Computed values

Within B2GP-PLYP-D3(BJ)//ωB97X-D3(BJ), electron-impact dissociative attachment of GeCl₃Br gas forming GeCl₂Br and Cl⁻ (remark: not checked against measurements) is found to have a thermodynamic threshold energy at 0 K of 0.20 eV.
O⁺ fragment ion production via e⁻ + BOF₂ → BF₂ + O⁺ + 2e⁻ in the gas phase was studied in B2GP-PLYP-D3(BJ)//ωB97X-D3(BJ) (remark: not checked against measurements), where its thermodynamic threshold energy at 0 K equals 19.26 eV.
Within CCSD(T)//ωB97X-D3(BJ), the electron-induced heterolytic dissociation LaCl₃(C₂H₄) → LaCl₃⁻ + C₂H₄⁺ in the gas phase (remark: not checked against measurements) is found to have a thermodynamic threshold energy at 0 K of 9.65 eV.
the gas-phase dissociative electron attachment e⁻ + Al(MeCp)Me → Al(MeCp) + CH3⁻ was studied in CCSD(T)//ωB97X-D3(BJ) (remark: not checked against measurements), where its thermodynamic threshold energy at 0 K equals 0.95 eV.
electron-impact dissociative attachment of NiClBr gas forming NiCl and Br⁻ was studied in CCSD(T)//ωB97X-D3(BJ) (remark: not checked against measurements), where its thermodynamic threshold energy at 0 K equals 0.09 eV.
Within PBE0-D3(BJ)//ωB97X-D3(BJ), the gas-phase dissociative electron attachment e⁻ + MoO2Cl(NMe2) → MoO2Cl + NMe2⁻ (remark: not checked against measurements) is found to have a thermodynamic threshold energy at 0 K of 3.21 eV.
the gas-phase dissociative ionization e⁻ + B(OEt) → B⁺ + OEt + 2 e⁻ was studied in CCSD(T)//ωB97X-D3(BJ) (remark: not checked against measurements; a structure keeps a stray imaginary mode), where its thermodynamic threshold energy at 0 K equals 14.43 eV.
the gas-phase DEA reaction e⁻ + CF → C⁻ + F was studied in CCSD(T)//ωB97X-D3(BJ) (remark: not checked against measurements), where its thermodynamic threshold energy at 0 K equals 4.36 eV.
dissociative electron attachment to gas-phase Ge(SiH₃) giving SiH₃⁻ and Ge was studied in B2GP-PLYP-D3(BJ)//ωB97X-D3(BJ) (remark: not checked against measurements; an atom's spin-orbit lowering may be too small), where its thermodynamic threshold energy at 0 K equals 1.10 eV.
the reaction B(OH)₃(g) + e⁻ → B(OH)₂(g) + OH⁺(g) + 2e⁻ was studied in ωB97M-V//ωB97X-D3(BJ) (remark: not checked against measurements), where its thermodynamic threshold energy at 0 K equals 19.30 eV.
Within CCSD(T)//ωB97X-D3(BJ), the gas-phase ion-pair formation e⁻ + CF3COF → CF3⁺ + FCO⁻ (much stretched) + e⁻ (parent molecule: trifluoroacetyl fluoride) (remark: not checked against measurements) is found to have a thermodynamic threshold energy at 0 K of 10.52 eV.
Within B2GP-PLYP-D3(BJ)//ωB97X-D3(BJ), the gas-phase dissociative ionization e⁻ + TeCl(SMe) → TeCl⁺ + SMe + 2 e⁻ (remark: not checked against measurements) is found to have a thermodynamic threshold energy at 0 K of 11.01 eV.